{"formula": "Ta segregant at the Σ3 (111)[1-10] STGB in bcc Mo", "case": "substitutional at the most open Mo site, one solute per 0.69 nm²", "xc": "r²SCAN", "remark": "this method missed its lab check", "E_seg relative to a substitutional site in bulk Mo (negative if bound) [eV]": 0.03}
{"formula": "Ta at the Mo(110)/TiN(111) coincidence interface with N-terminated TiN", "case": "0.98 nm² of interface per solute atom, surface cell ratio 14:13, relative rotation 0.8°, residual TiN strain 0.2% / -2.7%", "xc": "RPBE", "remark": "not checked against measurements; an idealized interface, with no sites tried inside the TiN", "solute binding energy at the most stable site relative to a substitutional site in bulk Mo, negative if bound [eV]": -0.55}